Simulation summary

| Crystal | Case | Functional | Remark | Adsorption energy of the intact molecule, negative when bound [eV] |
|---|---|---|---|---|
| clean (0001) facet of Ru | bis(cyclopentadienyl)dimethylhafnium adsorbed on a full inhibitor layer of (dimethylamino)trimethylsilane (bound by SiMe3(NMe2) → SiC5H14N* + ½ H2; 1.9 per nm²), slab cell with a surface area of 1.57 nm² | rev-vdW-DF2//r²SCAN+rVV10 | not checked against measurements | -0.53 |
| amorphous HfO₂ surface with an OH density of 6.7 nm⁻² | tetrakis(dimethylamido)hafnium adsorbed on a full inhibitor layer of FC6H4NH2 (bound by FC6H4NH2 + OH* → C6H5NF* + H2O; 3.3 per nm²), slab cell with a surface area of 1.19 nm² | optB88-vdW//r²SCAN+rVV10 | not checked against measurements; one patch of a glass that a learned potential made | -1.13 |
| bare TiN(100) | Mo(CO)6 adsorbed on a full inhibitor layer of 1-octanethiol (bound by OctSH → C8H17S* + ½ H2; 5.6 per nm²), 1.78 nm² cell | optB88-vdW//r²SCAN+rVV10 | not checked against measurements | -0.43 |
| bare Cu(111) | tricarbonyl(trimethylenemethane)ruthenium adsorbed on a full inhibitor layer of butanoic acid (bound by nPrCOOH → C4H7O2* + ½ H2; 6.1 per nm²), less one molecule per cell,, 1.48 nm² cell | rev-vdW-DF2//r²SCAN+rVV10 | not checked against measurements | -0.32 |